First-principles data

Within ωB97M-V//ωB97X-D3(BJ), gaseous Hf(vinyl)(NMe2)3 (name: tris(dimethylamido)(vinyl)hafnium) (remark: the ion is at best metastable) is found to have a C 2p character of the excess-electron orbital in the relaxed anion of 51 %, a Hf 5d character of the excess-electron orbital in the relaxed anion of 39 %, a proportion of the additional electron's orbital in the relaxed negative ion not described by the free atoms' occupied shells of 7 % and a root-mean-square radius of the excess electron's orbital at the optimized anion geometry of 2.2 Å.